Calculated properties

## F3 Nb1 (No. 221)
r2SCAN results
ρ_calc: 3.51 g/cc
formation energy with respect to competing phases: 167 meV per atom
E_coh per atom: 5.22 eV atom⁻¹
density of states at the Fermi energy: 0.54 per eV per atom
lab value: density = 4.02 g/cm³

## Pb1 Se2 (No. 164)
r2SCAN+rVV10 results
ρ_calc: 7.79 g/cc
E_coh per atom: 3.00 eV atom⁻¹
density of states at the Fermi energy: 0.601 per eV per atom

## Ag1 H2 In1 P2 Sr2 (No. 115)
r2SCAN results
ρ_calc: 4.92 g/cc
formation energy with respect to competing phases: 55 meV per atom
E_coh per atom: 3.19 eV atom⁻¹

## Ho6 Ir1 O12 (No. 148)
r2SCAN results
ρ_calc: 9.07 g/cc
formation energy with respect to competing phases: -27 meV per atom